Simulation summary

Formula  Symmetry  Case  Theory  Result
ordered MgSn0.5Ge0.5N2  No. 7  ε_[001] = +2%, uniaxial  DFT-PBE  theoretical E_gap 1.94 eV
Cr5FeSe3Te3  No. 156  -  PET-OMat-S (machine-learned potential)  incompressibility 57 GPa